First-principles data

- Y12Co6Bi intermetallic in No. 204: DFT-r2SCAN 6p-projected electron count per Bi site in the occupied bands 3.9, DOS-weighted average of E − E_F over occupied Bi 6p states -3.00 eV
- Sr2Pd4PtSb3 (strontium palladium platinum antimonide) in No. 115: DFT-r2SCAN formation energy from the elements -0.75 eV/atom
- Sr2PdAu3Bi4 intermetallic in No. 115: r²SCAN+rVV10 atomic volume 27.1 A^3/atom
- Ca2NiPd3 intermetallic in No. 166: DFT-r2SCAN elastic stiffness constant C11 170 GPa, elastic stiffness constant C12 77.1 GPa, elastic stiffness constant C13 65.2 GPa, elastic stiffness constant C33 176 GPa, elastic stiffness constant C44 35.0 GPa, elastic stiffness constant C14 6.8 GPa
- C14H23NO2 in No. 2: r²SCAN+rVV10 2p-projected electron count per C site in the occupied bands 2.9, barycentre of the filled part of the C 2p band referenced to the valence band edge E_v -4.42 eV, 1s-projected electron count per H site in the occupied bands 0.7, barycentre of the filled part of the H 1s band referenced to the valence band edge E_v -4.64 eV, 2p-projected electron count per O site in the occupied bands 4.7, barycentre of the filled part of the O 2p band referenced to the valence band edge E_v -2.83 eV
- Li2Fe3VO8 in R-3m: r²SCAN+U magnetic moment per atom 0.00 μB per atom
- Pd6SnB2 (palladium tin boride) in No. 12: DFT-r2SCAN bare plasma frequency ω_pl 5.71 eV, rms electron group velocity at E_F 7.62 ×10⁵ m/s, electrical resistivity times electron MFP 12.0 ×10⁻¹⁶ Ω m², lowest Drude plasma frequency 4.97 eV, largest intraband plasma frequency 6.39 eV, ρ × λ (best axis) 10.1 ×10⁻¹⁶ Ω m²
- Ca3Ni6PdB2 (calcium nickel palladium boride) in No. 166: DFT-r2SCAN CIELAB lightness L* 78, CIE a* 0.00, CIE 1976 b* coordinate 2, C* (CIELAB color) 2